DFT results

[HISS] defect complex V_O + 2 H near the heterointerface of an amorphous HfO2 film on amorphous SiO2, 0.3 Å into the amorphous HfO2 from interface 1 (remark: one site in one model; a metastable level in HSE06; the glass itself may hold the carrier; the same calculation in HSE06 missed its lab check): transition level above valence band of amorphous HfO2 (0/-1) = 5.57 eV